First-principles data

We ran r²SCAN+rVV10//rev-vdW-DF2 on breakdown of AlH(CH3)2Cl already adsorbed on Al-terminated θ-CuAl2(001) into co-products AlH(CH3)Cl* and CH3* (remark: the same calculation in rev-vdW-DF2 missed its lab check; an adsorbate has partly split) and found that its transition-state energy relative to the adsorbed reactant is 0.38 eV.